At the LDA level, Mg4CoRh3Si2 (Amm2) (remark: doubtful: it includes the strain energy of another functional's geometry) shows a Mg2Co2Si–Mg2Rh2Si mixing energy (P4/mbm endmembers as reference) of 7.797 meV per atom.